Relaxed structures from a DFT study of these cases:
- a 2-atom Co cluster on α-cristobalite SiO2(101) with 4.9 Cl per nm²
- a single Co adatom on α-cristobalite SiO2(101) with 4.9 Cl per nm²
- a 3-atom Co cluster on α-cristobalite SiO2(101) with 4.9 Cl per nm²
- a 4-atom Co cluster on α-cristobalite SiO2(101) with 4.9 Cl per nm²
- a 5-atom Co cluster on α-cristobalite SiO2(101) with 4.9 Cl per nm²
- a 6-atom Co cluster on α-cristobalite SiO2(101) with 4.9 Cl per nm²

They can include metastable forms and reference structures, such as a clean host or a free molecule. Learned potentials proposed many of the starting structures, and made any amorphous part.

A slab (Cl8Co6H8O56Si32, net moment 14 μB), relaxed in PBEsol with the first 40 atoms held:
110
Lattice="12.8567 0 0 -2.0524 12.6918 0 0 0 27.2" pbc="T T F"
H 7.08 2.814 2
H 3.353 5.987 2
H -0.375 9.16 2
H 8.755 12.333 2
H 1.73 0.184 2.474
H 10.859 3.357 2.474
H 7.132 6.53 2.474
H 3.405 9.703 2.474
O 5.86 1.102 3.332
O 2.133 4.275 3.332
O 11.262 7.448 3.332
O 7.535 10.621 3.332
Si 6.589 2.542 3.355
Si 2.862 5.715 3.355
Si -0.866 8.888 3.355
Si 8.264 12.061 3.355
Si 2.254 0.294 3.843
O 9.267 0.518 3.774
Si 11.383 3.467 3.843
O 5.539 3.691 3.774
Si 7.656 6.64 3.843
O 1.812 6.864 3.774
Si 3.929 9.813 3.843
O 10.941 10.037 3.774
O 0 2.816 3.898
O 9.129 5.989 3.898
O 5.402 9.162 3.898
O 1.675 12.335 3.898
Si 5.232 0.017 4.345
O 2.383 1.84 4.29
Si 1.505 3.19 4.345
O 11.512 5.013 4.29
Si 10.634 6.363 4.345
O 7.785 8.186 4.29
Si 6.907 9.536 4.345
O 4.058 11.359 4.29
O 7.806 2.578 4.414
O 4.078 5.75 4.414
O 0.351 8.923 4.414
O 9.48 12.096 4.414
Si 9.107 1.718 4.854
O 10.413 2.677 4.883
Si 5.38 4.892 4.855
O 6.687 5.849 4.882
Si 1.652 8.064 4.856
O 2.959 9.022 4.882
Si 10.781 11.236 4.857
O -0.769 12.196 4.882
O 1.533 3.818 5.845
O 6.935 10.158 5.847
O 5.256 0.639 5.851
O 10.659 6.975 5.85
O 8.906 1.119 6.345
O 5.187 4.292 6.346
O 1.453 7.464 6.347
O 10.586 10.636 6.348
Si 4.761 0.371 7.372
O 0.291 2.122 7.403
Si 1.02 3.564 7.36
Si 10.172 6.744 7.378
O 5.711 8.46 7.421
Si 6.442 9.902 7.37
O 1.966 11.627 7.405
O 9.432 5.304 7.462
O 11.051 0.594 7.825
Si 9.578 1.266 7.817
O 3.714 1.528 7.82
Si 5.842 4.458 7.824
O -0.024 4.724 7.789
O 3.594 6.946 7.832
Si 2.118 7.619 7.823
O 9.126 7.909 7.791
Si -1.612 10.799 7.827
O 5.383 11.054 7.796
O 7.314 3.775 7.851
O -0.143 10.113 7.854
O 9.732 2.824 8.242
O 6.011 6.011 8.243
O 2.274 9.175 8.246
O -1.439 12.358 8.231
O 6.007 0.437 8.406
Si 12.531 0.977 8.367
O 2.269 3.633 8.393
Si 8.801 4.135 8.377
O 11.427 6.829 8.398
Si 5.074 7.324 8.379
O 7.689 9.992 8.4
Si 1.344 10.492 8.378
Si 3.558 2.771 8.846
O 8.636 0.487 8.872
O 4.868 3.706 8.871
Si -0.161 5.934 8.869
O 1.172 6.848 8.883
Si 8.968 9.114 8.872
O 10.285 10.053 8.89
Si 5.25 12.277 8.857
Cl 12.471 1.587 10.292
Cl 8.755 4.722 10.345
Cl 5.003 7.921 10.307
Cl 1.315 11.124 10.298
Cl -0.45 5.245 10.74
Cl 8.687 8.41 10.739
Cl 5.025 11.508 10.743
Cl 3.264 2.133 10.773
Co 7.562 3.059 11.661
Co 5.401 2.405 11.892
Co 7.056 0.888 12.048
Co 6.398 3.65 13.483
Co 8.044 2.132 13.646
Co 5.906 1.502 13.884

A slab (Cl8Co6H8O56Si32, net moment 14 μB), relaxed in rev-vdW-DF2 with the first 40 atoms held:
110
Lattice="12.8567 0 0 -2.0524 12.6918 0 0 0 27.2" pbc="T T F"
H 7.08 2.814 2
H 3.353 5.987 2
H -0.375 9.16 2
H 8.755 12.333 2
H 1.73 0.184 2.474
H 10.859 3.357 2.474
H 7.132 6.53 2.474
H 3.405 9.703 2.474
O 5.86 1.102 3.332
O 2.133 4.275 3.332
O 11.262 7.448 3.332
O 7.535 10.621 3.332
Si 6.589 2.542 3.355
Si 2.862 5.715 3.355
Si -0.866 8.888 3.355
Si 8.264 12.061 3.355
Si 2.254 0.294 3.843
O 9.267 0.518 3.774
Si 11.383 3.467 3.843
O 5.539 3.691 3.774
Si 7.656 6.64 3.843
O 1.812 6.864 3.774
Si 3.929 9.813 3.843
O 10.941 10.037 3.774
O 0 2.816 3.898
O 9.129 5.989 3.898
O 5.402 9.162 3.898
O 1.675 12.335 3.898
Si 5.232 0.017 4.345
O 2.383 1.84 4.29
Si 1.505 3.19 4.345
O 11.512 5.013 4.29
Si 10.634 6.363 4.345
O 7.785 8.186 4.29
Si 6.907 9.536 4.345
O 4.058 11.359 4.29
O 7.806 2.578 4.414
O 4.078 5.75 4.414
O 0.351 8.923 4.414
O 9.48 12.096 4.414
Si 9.105 1.715 4.861
O 10.415 2.676 4.893
Si 5.378 4.888 4.862
O 6.688 5.848 4.892
Si 1.65 8.061 4.862
O 2.96 9.021 4.891
Si 10.779 11.233 4.863
O -0.767 12.195 4.891
O 1.529 3.827 5.845
O 10.668 7.003 5.845
O 6.94 10.163 5.848
O 5.261 0.65 5.851
O 8.892 1.104 6.348
O 5.179 4.268 6.348
O 1.442 7.444 6.347
O 10.576 10.615 6.349
Si 4.75 0.376 7.369
O 0.294 2.111 7.403
Si 1.01 3.566 7.36
O 9.431 5.285 7.382
Si 10.156 6.742 7.363
O 5.701 8.455 7.42
Si 6.429 9.903 7.367
O 1.965 11.621 7.391
O 11.051 0.564 7.812
Si 9.577 1.247 7.819
O 3.688 1.528 7.81
O 7.321 3.74 7.845
Si 5.848 4.431 7.825
O -0.05 4.718 7.789
O 3.593 6.909 7.821
Si 2.12 7.596 7.821
O 9.092 7.889 7.796
O -0.137 10.08 7.841
Si -1.609 10.771 7.825
O 5.362 11.059 7.778
O 9.752 2.812 8.231
O 6.029 5.992 8.227
O 2.296 9.159 8.228
O -1.428 12.337 8.224
Si 8.818 4.129 8.336
O 5.988 0.448 8.421
Si 12.533 0.954 8.358
O 2.26 3.65 8.396
O 11.396 6.817 8.411
Si 5.076 7.298 8.369
O 7.672 9.994 8.409
Si 1.353 10.472 8.361
Si 3.541 2.769 8.849
O 8.624 0.485 8.881
O 4.871 3.684 8.881
Si -0.18 5.929 8.876
O 1.158 6.846 8.885
Si 8.95 9.104 8.878
O 10.284 10.025 8.891
Si 5.234 12.272 8.856
Cl 12.443 1.556 10.294
Cl 8.799 4.805 10.279
Cl 4.989 7.877 10.312
Cl 1.311 11.105 10.291
Cl 5.008 11.475 10.734
Cl 3.228 2.106 10.767
Cl -0.451 5.227 10.753
Cl 8.665 8.408 10.756
Co 7.625 3.104 11.741
Co 5.448 2.461 11.98
Co 7.112 0.93 12.169
Co 6.45 3.742 13.568
Co 8.108 2.208 13.765
Co 5.944 1.577 14.008
